DFT results

When N_O in a stack of (001)-oriented m-HfO2 between (001)-oriented Ti3AlC electrodes (3-fold Hf-coordinated site in m-HfO2, 4.6 Å from the electrode's outermost plane at interface 1, 7.5×10¹³ cm⁻²) is calculated with LAK (remark: one site in one model; far spins add noise; not checked against measurements), the ΔE_f at the gate-electrode Fermi level, N2 and O2 molecules as references is 2.68 eV.
When F replacing O in the TiN(001)/m-HfO2(010)/TiN(001) stack with 7.5 additional O per square nanometre (3-fold Hf-coordinated site in m-HfO2, 7.4 Å from the electrode's outermost plane at interface 1, 9.4×10¹³ cm⁻²) is calculated with hybrid DFT (HSE06) (remark: one site in one model; not checked against measurements), the ΔE_f at the gate-electrode Fermi level, F2 and O2 molecules as references is -0.24 eV.
When oxygen vacancy in TiN(001)/m-ZrO2(010)/TiN(001) stack (+5.5 O/nm²) (distance to the outermost electrode plane 2.0 Å, interface 1, neighbours: 1 Ti, 2 Zr, sheet density 9.2×10¹³ cm⁻²) is calculated with DFT (r2SCAN) (remark: one site in one model; the defect moves or rebonds away from this site; includes another atom's leaving its site; not checked against measurements), the defect formation energy for electrons exchanged with the electrode Fermi level, with respect to O2 molecules is 1.66 eV, the scavenging energy to move this site's O into the electrode (negative if favourable), on an inner site of the electrode's N, which is pushed towards the interface or into it is 0.80 eV, the scavenging energy for moving this site's O into an existing N vacancy in the electrode (negative = favourable) is -3.19 eV and the energy to move O from this site to the nearer interface (negative if favorable) is -0.27 eV.
We ran DFT (r2SCAN) on a Ti vacancy in a stack of amorphous HfO2 and amorphous SiO2 between TiN(001) electrodes with 1.7 more O per nm² (in the electrode's outer plane at interface 1 (with the amorphous HfO2), at a site bonded to 5 N + 1 O, 8.6×10¹³ per cm²) (remark: one site in one model; not checked against measurements) and found that its formation energy at the electrode's Fermi level (against hcp Ti) is 3.85 eV.
When oxygen vacancy in Ru(0001)/a-HfO2/Ru(0001) stack (within the amorphous HfO2 layer, d = 3.3 Å from the electrode's outermost plane, interface 1, 3 Hf neighbours, 10.5×10¹³ cm^-2) is calculated with DFT (r2SCAN) (remark: one site in one model; not checked against measurements), the defect formation energy for electrons exchanged with the electrode Fermi level, with respect to O2 molecules is 5.57 eV, the energy change on transferring O from this site to an interstitial site within the gate metal (negative if favorable) is 6.49 eV and the energy to move O from this site to the nearer interface (negative if favorable) is 1.92 eV.
When interstitial O in a stack of amorphous SiO2 sandwiched between Ru(0001) electrodes, with an excess of 1.1 O per nm² (5.8 Å from the electrode surface plane at interface 1, inside amorphous SiO2, 10.5×10¹³ cm⁻²) is calculated with hybrid DFT (HSE06) (remark: one site in one model; includes a false magnetism of the electrode; far spins add noise; only one void was searched; not checked against measurements), the defect formation energy for electrons exchanged with the electrode Fermi level, with respect to O2 molecules is 0.91 eV.
We ran DFT (r2SCAN) on V_O in a TaC(001)/m-HfO2(001)/TaC(001) stack (3-fold Hf-coordinated site in m-HfO2, 6.3 Å from the electrode's outermost plane at interface 2, 7.5×10¹³ cm⁻²) (remark: one site in one model; not checked against measurements) and found that its defect formation energy for electrons exchanged with the electrode Fermi level, with respect to O2 molecules is 6.48 eV, its energy change on transferring O from this site to an interstitial site within the gate metal (negative if favorable) is 7.69 eV, its scavenging energy for moving this site's O into an existing C vacancy in the electrode (negative = favourable) is 3.65 eV and its energy to move O from this site to the nearer interface (negative if favorable) is 1.59 eV.
We ran DFT (PBEsol) on F_i in an amorphous-SiO2 stack bounded by W(110) electrodes, with 1.8 more O atoms per nm² (d = 1.6 Å from the electrode's outermost plane, interface 1, 8.8×10¹³ cm^-2) (remark: one site in one model; not checked against measurements) and found that its defect formation energy for electrons exchanged with the electrode Fermi level, with respect to F2 molecules is -3.79 eV.
We ran hybrid DFT (HSE06) on oxygen vacancy in Pt(111)/a-HfO2/Pt(111) stack (within the amorphous HfO2 layer, d = 3.7 Å from the electrode's outermost plane, interface 2, 4 Hf neighbours, 9.9×10¹³ cm^-2) (remark: one site in one model; includes another atom's leaving its site; includes a wider rearrangement of the stack; run without spin; not checked against measurements) and found that its defect formation energy for electrons exchanged with the electrode Fermi level, with respect to O2 molecules is 2.11 eV, its energy change on transferring O from this site to an interstitial site within the gate metal (negative if favorable) is 3.07 eV and its energy to move O from this site to the nearer interface (negative if favorable) is 0.91 eV.
We ran DFT (r2SCAN) on a Mo vacancy in a stack of amorphous Al2O3 between Mo(110) electrodes with 6.2 more O per nm² (4.4 Å deep in the electrode from interface 1, site with 14 Mo nearest neighbours, areal density 8.9×10¹³ cm⁻²) (remark: one site in one model; not checked against measurements) and found that its formation energy at the electrode's Fermi level (against bcc Mo) is 3.06 eV.
When interstitial H in a stack of amorphous Al2O3 between W(110) electrodes (1.1 Å from the electrode's outer plane at interface 1, 8.8×10¹³ per cm²) is calculated with DFT (PBEsol) (remark: one site in one model; not checked against measurements), the defect formation energy for electrons exchanged with the electrode Fermi level, with respect to H2 molecules is -0.72 eV.
We ran DFT (PBEsol) on substitutional H at the O site in an amorphous Al2O3 stack between TiN(001) electrodes with 5.2 extra O/nm² (distance to the outermost electrode plane 1.8 Å, interface 1, neighbours: 2 Al, 1 Ti, sheet density 8.6×10¹³ cm⁻²) (remark: one site in one model; not checked against measurements) and found that its ΔE_f at the gate-electrode Fermi level, H2 and O2 molecules as references is 4.37 eV.
We ran DFT (PBEsol) on F on O's site in a stack of orthorhombic Hf0.5Zr0.5O2 between W(001) electrodes (2.1 Å from the electrode's outer plane at interface 1, at a site bonded to 2 Hf + 1 W, 7.5×10¹³ per cm²) (remark: one site in one model; not checked against measurements) and found that its ΔE_f at the gate-electrode Fermi level, F2 and O2 molecules as references is 0.64 eV.
We ran hybrid DFT (HSE06) on oxygen vacancy in Pt(111)/a-Al2O3/Pt(111) stack (within the amorphous Al2O3 layer, d = 3.2 Å from the electrode's outermost plane, interface 1, 3 Al neighbours, 9.9×10¹³ cm^-2) (remark: one site in one model; the defect moves or rebonds away from this site; includes a wider rearrangement of the stack; run without spin; not checked against measurements) and found that its defect formation energy for electrons exchanged with the electrode Fermi level, with respect to O2 molecules is 2.52 eV, its energy change on transferring O from this site to an interstitial site within the gate metal (negative if favorable) is 3.36 eV and its energy to move O from this site to the nearer interface (negative if favorable) is 1.71 eV.
When N substituting for O in a stack of orthorhombic Hf0.5Zr0.5O2 sandwiched between TiN(111) electrodes (distance to the outermost electrode plane 1.4 Å, interface 2, neighbours: 2 Hf, 3 Ti, sheet density 6.3×10¹³ cm⁻²) is calculated with LAK (remark: one site in one model; far spins add noise; not checked against measurements), the ΔE_f at the gate-electrode Fermi level, N2 and O2 molecules as references is 2.11 eV.
We ran hybrid DFT (HSE06) on an O vacancy in a stack of amorphous SiO2 between Mo(110) electrodes with 1.8 more O per nm² (3.6 Å from the electrode's outer plane at interface 1, in the amorphous SiO2, at a site bonded to 2 Si, 8.9×10¹³ per cm²) (remark: one site in one model; includes a wider rearrangement of the stack; not checked against measurements) and found that its defect formation energy for electrons exchanged with the electrode Fermi level, with respect to O2 molecules is 5.88 eV, its energy change on transferring O from this site to an interstitial site within the gate metal (negative if favorable) is 5.27 eV and its energy to move O from this site to the nearer interface (negative if favorable) is 1.91 eV.
We ran hybrid DFT (HSE06) on N replacing O in the TaN(001) / a-HfO2 / TaN(001) stack (distance to the outermost electrode plane 2.1 Å, interface 1, neighbours: 3 Hf, 1 Ta, sheet density 8.0×10¹³ cm⁻²) (remark: one site in one model; not checked against measurements) and found that its ΔE_f at the gate-electrode Fermi level, N2 and O2 molecules as references is 2.37 eV.
We ran hybrid DFT (HSE06) on Al_Hf in an MIM capacitor (monoclinic HfO2(010) dielectric, Mo(110) electrodes, 5.6 extra O/nm²) (7-fold O-coordinated site in m-HfO2, 8.0 Å from the electrode's outermost plane at interface 1, 9.4×10¹³ cm⁻²) (remark: one site in one model; a hybrid's energy for a metal is a doubtful reference; not checked against measurements) and found that its defect formation energy, Fermi level at that of the electrode, fcc Al and hcp Hf references is 2.45 eV.
We ran DFT (r2SCAN) on F substituting for O in amorphous Al2O3 sandwiched between Ru(0001) electrodes (within the amorphous Al2O3 layer, d = 8.2 Å from the electrode's outermost plane, interface 1, 3 Al neighbours, 10.5×10¹³ cm^-2) (remark: one site in one model; includes another atom's leaving its site; includes a wider rearrangement of the stack; not checked against measurements) and found that its ΔE_f at the gate-electrode Fermi level, F2 and O2 molecules as references is -2.59 eV.
When H_i in an amorphous-HfO2 stack bounded by W(110) electrodes, with 6.2 more O atoms per nm² (d = 1.2 Å from the electrode's outermost plane, interface 1, 8.8×10¹³ cm^-2) is calculated with hybrid DFT (HSE06) (remark: one site in one model; not checked against measurements), the defect formation energy for electrons exchanged with the electrode Fermi level, with respect to H2 molecules is -0.51 eV.